Simulation summary

| Compound | Symmetry | Functional | Anisotropic Eliashberg T_c (r2SCAN, with any spin-orbit correction) [K] |
|---|---|---|---|
| ScTiN2 | R-3m, #166 | anisotropic Eliashberg theory in r2SCAN | 2.1 |
| D023-ZrGa3 | I4/mmm | anisotropic Eliashberg theory in r2SCAN | 0.0 |